First-principles data

rock-salt SrO (space group Fm-3m) was studied in DFT (r2SCAN), where its melting temperature equals 2676 K. Experimentally, SrO (Fm-3m) has a melting point of 2531 °C (cubic). Within DFT (r2SCAN), rock salt calcium sulfide (3 GPa) is found to have a melting temperature of 3135 K. In experiments on CaS (cubic, Fm-3m) at ambient pressure, the melting point is 2525 °C.